| crystal | space group | case | method | remark | result | experiment |
|---|---|---|---|---|---|---|
| HfTiSi₃Ge | Cm | neutral point defect v_{Ti} (site 2 of 2), 24-atom cell, from the pure elements | DFT (PBEsol) | - | E_form 2.94 eV | - |
| Ta₂Mo₈Ge₃Si₃ | C2 | - | PET-OMat-S (machine-learned potential) | - | Debye temperature from elastic constants 431.3 K | - |
| barium dichloride | - | (001) surface slab, about 9 Å thick | optB88-vdW | - | E_vac − E_CBM 1.94 eV | - |
| Ta2Ti2P3N | I4/mmm | - | SevenNet-0 (machine-learned potential) | - | Γ-point frequency of the computational cell's topmost phonon branch 395.3 1/cm | - |
| elemental iron | Fm3̄m | (001) surface, 10.2 Å film | DFT (PBEsol) | - | E_vac − EF 4.91 eV | Fe (bcc, Im-3m): work function = 4.68 eV (single crystal, (001) face) |
| milotaite (PdSbSe) | - | - | r2SCAN meta-GGA | - | DOS within ~0.4 eV of EF 0.378 states/eV per atom | - |
| TiNbRuAl₂ | I4mm | (110) surface, 8.7 Å film | DFT-LDA | doubtful: it includes the strain energy of another functional's geometry | γ_surf 2.17 J/m² | - |
| La₂Y₂Sc₃AlO₁₂ | P4̄ | - | DFT (PBE) | doubtful: it includes the strain energy of another functional's geometry | ΔEf -3.35 eV atom⁻¹ | - |
| Cd₄S₂SeTe | Cm | (010) surface, 6.4 Å film | DFT (PBEsol) | - | E_vac − E_CBM 3.98 eV | - |
| VTaO4 | Cmmm | - | DFT (PBE) | - | lattice parameter a 6.626 Å; lattice constant b 6.751 Å; c-axis lattice parameter 3.040 Å; ρ_calc 7.226 g/cm3; mean nearest-neighbor separation 2.003 Å; minimum nearest-neighbour distance 1.996 Å | - |
| NbRu2Ti | Fm-3m | - | DFT (PBEsol) | - | computed E_gap 0.00 eV | - |
| BiTaSe₄ | Cm | 2D form, 1 layer | PET-MAD-S 1.6 (machine-learned potential) | doubtful: it includes the strain energy of another functional's geometry | ΔEf -0.46 eV atom⁻¹ | - |
| W₂MoSi₆ | C222 | - | RPBE | doubtful: it includes the strain energy of another functional's geometry | ΔEf -0.29 eV atom⁻¹ | - |
| TiIrO₄ | P2₁/c | (010) surface, 9.2 Å film | DFT (PBEsol) | - | E_vac − EF 6.60 eV | - |
| TaNbW₂S₈ | Pmm2 | - | GFN1-xTB (tight binding) | - | DOS within ~0.4 eV of EF 0.448 states/eV per atom | - |
| Sr₂CN₂Cl₂ | C2/m | (010) surface, 4.2 Å film | HSE06@PBE | - | E_vac − E_VBM 6.02 eV | - |
| VNbCN | P3m1 | (112̄0) surface, 4.3 Å film | DFT (PBEsol) | - | E_vac − EF 3.96 eV | - |
| tetragonal strontium titanium trioxide | I4/mcm | neutral point defect v_{Ti}, 40-atom cell | DFT (PBEsol) | doubtful: the moment doesn't fit the electron count, so bands are partly filled on this k-mesh | total spin moment ms of the cell 2.499 μB; largest atomic spin magnetic moment 0.346 μB | - |
| calcium dicarbide | Cmcm | - | DFT (PBEsol) | doubtful: it includes the strain energy of another functional's geometry | ΔEf -0.04 eV atom⁻¹ | CaC2 (C11, I4/mmm): formation enthalpy = -59.8 kJ/mol, or -0.207 eV/atom (298 K) |
| NbWS2Se2 | P-6m2 | Bi substituting for W, 1 in 4 | PBE+D3(BJ) | - | lattice parameter a 3.392 Å; c-axis lattice parameter 12.21 Å; ⟨dNN⟩ (dopant site, 6-fold coordination) 2.676 Å; relative change in volume per atom 5.653 % | - |
| ZrGeTe₄ | Cmc2₁ | (110) surface, 3.8 Å film | DFT-LDA | - | E_vac − E_VBM 5.15 eV | - |
| MgCdZn4O6 | P3m1 | N substituting for O (site 6 of 6), 16.7% N | DFT (PBE) | - | computed occupied-unoccupied gap 0.000 eV | - |
| zinc blende aluminium nitride | - | (110) surface, 15.5 Å film | PBE+D3 | - | E_vac − E_VBM 5.60 eV | AlN (P63mc): ionisation energy = 9.5 eV (air-exposed epitaxial film, unchanged after sputter and anneal, synchrotron ARUPS) |
| Li₂AuSn | F4̄3m | (110) surface, 4.6 Å film | PBE+D3 | doubtful: it includes the strain energy of another functional's geometry | γ_surf 1.01 J/m² | - |